DFT results

Substitutional Al on the Ge site (AlGe) (next to 1 Ga and 2 Ge) in monoclinic Ca3Ga2Ge4 (space group No. 12) (1 in 12) was studied in DFT (r2SCAN), where its density of states N(E) averaged over approximately EF ± 0.4 eV equals 0.198 states/eV per atom.
Within DFT-LDA, a nanosheet of monoclinic MoNbSe2Te2 (space group No. 8) (1 layer) is found to have a density of states N(E) averaged over approximately EF ± 0.2 eV of 0.753 states/eV per atom.
Within hybrid DFT (HSE06), orthorhombic Ca2Ga4InZn3 (space group No. 21) is found to have a density of states N(E) averaged over approximately EF ± 0.4 eV of 0.260 states/eV per atom.
Within DFT (r2SCAN), the (111) facet of cubic In2NNi6 (space group No. 225) (8.7 Å film) is found to have a specific surface energy of 1.3 J m-2.
A neutral Al interstitial in Ga2AlP3 (space group Cm) (36-atom cell, from the pure elements) was studied in SevenNet-l3i5 (machine-learned potential), where its energy of formation equals 1.9 eV.
Within optB88-vdW, monoclinic Hf3N4Nb (space group No. 15) is found to have a density of states N(E) averaged over approximately EF ± 0.4 eV of 0.305 states/eV per atom.
Within N12-SX, monoclinic Cs3La3STe5 (space group No. 8) (remark: doubtful: it includes the strain energy of another functional's geometry) is found to have a formation energy referenced to the R-3m phases of CsLaS2 and CsLaTe2 of 12.49 meV atom⁻¹.
Within DFT (r2SCAN), monoclinic AlCa2GaLa2S8 (space group No. 6) is found to have a directional harmonic mean hole mass ⟨1/mh*⟩⁻¹ of 0.644 m0.
The (100) facet of tetragonal AsBa2 (space group No. 139) (9.8 Å film) was studied in hybrid DFT (HSE06), where its calculated VBM–CBM gap equals 0.0 eV.
Within optB86b-vdW, the (110) facet of tetragonal CrNi5 (space group No. 123) (6.9 Å film) (remark: doubtful) is found to have a magnetic moment per atom of 0.4 Bohr magnetons per atom.
Within HISS, substitutional Hg on the Ga site (HgGa) (site 2 of 6) in a sheet of Ga6SeTe5 (1 in 18) (remark: doubtful) is found to have an electron affinity (EA) of 5.0 eV.
monoclinic AlGa4InSb6 (space group No. 8) was studied in PET-MAD-S 1.6 (machine-learned potential) (remark: without LO-TO splitting), where its ω_max(Γ) equals 304 cm-1.
Substitutional Pt on the Pd site (PtPd) (next to 6 Sn and 3 Y) in trigonal PdSnY (space group No. 157) (1 in 9) was studied in rev-vdW-DF2 (remark: doubtful: it includes the strain energy of another functional's geometry), where its substitution energy E_sub equals -0.4 eV.
cubic BaF8Ra3 (space group No. 221) was studied in DFT (PBEsol), where its low-frequency dielectric constant equals 9.
The (001) surface of SrMg2Ag (space group Cmcm) (4.2 Å film) was studied in hybrid DFT (HSE06), where its density of states N(E) averaged over approximately EF ± 0.2 eV equals 0.472 states/eV per atom.
A nanosheet of monoclinic S3SeSnTi (space group No. 8) (1 layer) was studied in r²SCAN+D3(BJ), where its enthalpy of formation equals -0.9 eV atom⁻¹.
The (100) facet of monoclinic Mo3NbTaW (space group No. 11) (13.5 Å film) was studied in hybrid DFT (HSE06) (remark: doubtful: it includes the strain energy of another functional's geometry), where its specific surface energy equals 3.2 J m-2.
Sc4SbTe3 (space group I4/mmm) was studied in r²SCAN+SOC, where its density of states N(E) averaged over approximately EF ± 0.2 eV equals 0.635 states/eV per atom.
Substitutional Hf on the Sn site (HfSn) in K2NiF4-type dibarium stannate (1 in 5) was studied in hybrid DFT (HSE06), where its calculated largest spacing between adjacent energy levels near the Fermi level equals 4.746 eV and its calculated E_LUMO − E_HOMO equals 4.746 eV.
Au3In2Sb2 (space group P-1) was studied in vdW-DF-C09, where its density of states N(E) averaged over approximately EF ± 0.4 eV equals 0.368 states/eV per atom.
Within DFT (r2SCAN), neutral antisite Ti on the Ir sublattice (TiIr) in tetragonal GaIr2Ti (space group No. 123) (32-atom cell) is found to have an average outward relaxation of the first-neighbor shell around the defect of 0.014 Å and a max. displacement of host atoms of 0.069 Å.
A thin film exposing the (100) face of Fe2NiPd3 (about 12 Å thick ({112} on the underlying tetragonal axes)) was studied in DFT (PBEsol), where its calculated VBM–CBM gap equals 0.0 eV.
Co substituting for Pt (site 2 of 4) in Zr2Pt9Sn (space group P4/mmm) (1 in 18) was studied in BEEF-vdW (remark: doubtful: it includes the strain energy of another functional's geometry), where its substitution energy E_sub equals 1.2 eV.
Within DFT (r2SCAN), a (10-10) film of Zr3O (about 8 Å thick, with N for the outermost O) is found to have a density of states N(E) averaged over approximately EF ± 0.2 eV of 0.717 states/eV per atom.
The (001) facet of tetragonal GeNiZr (space group No. 129) (12.8 Å film) was studied in rev-vdW-DF2, where its work function φ equals 3.4 eV.
Within DFT (PBEsol), triclinic AsNaO5Te (space group No. 2) is found to have an enthalpy of formation of -1.4 eV atom⁻¹.
Within hybrid DFT (HSE06), tetragonal OPoSr2 (space group No. 129) is found to have a calculated VBM–CBM gap of 2.6 eV.
tetragonal Ag2AuIn (space group No. 119) was studied in PET-OMat-S (machine-learned potential), where its enthalpy of formation equals -0.1 eV atom⁻¹.
Within DFT-LDA, HfZr3Bi4 (space group Pmmn) is found to have a density of states N(E) averaged over approximately EF ± 0.4 eV of 0.609 states/eV per atom.
Substitutional vanadium on the Cu site in cubic AsCu3S4 (space group No. 215) (1 in 12) was studied in hybrid DFT (HSE06), where its density of states N(E) averaged over approximately EF ± 0.4 eV equals 0.171 states/eV per atom.
Within HISS, substitutional Ag on the Cu site (AgCu) in chalcopyrite copper indium selenide (1 in 10) is found to have a calculated largest spacing between adjacent energy levels near the Fermi level of 1.213 eV and a calculated E_LUMO − E_HOMO of 1.213 eV. In experiments on undoped CuInSe2 (chalcopyrite, I-42d), the band gap is 1.02 eV (300 K).
Within DFT (r2SCAN), the (110) surface of NbRhSb (space group F-43m) (6.5 Å film) is found to have a near-EF spin polarization of -50.72 %.